Computed values

InSbTe3 (R3m) by r2SCAN => electronic part of the relative permittivity at the r²SCAN level 23.85
monoclinic C4H4N8 (P21/c) by r2SCAN => electronic part of the relative permittivity at the r²SCAN level 2.83
tetragonal ZnCd2MgTe4 (I-4) by r2SCAN => electronic part of the relative permittivity at the r²SCAN level 6.80
monoclinic Ra3Ge4P6 (P21/m) by r2SCAN => electronic part of the relative permittivity at the r²SCAN level 9.22
orthorhombic SnGa4S7 (Pmn21) by r2SCAN => electronic part of the relative permittivity at the r²SCAN level 5.70
monoclinic Al3GaN4 (Pm) by r2SCAN => electronic part of the relative permittivity at the r²SCAN level 4.47
monoclinic SiBrCl2 (P21/c) by r2SCAN => electronic part of the relative permittivity at the r²SCAN level 2.71
monoclinic PrKSiS4 (P21) by r2SCAN => electronic part of the relative permittivity at the r²SCAN level 4.28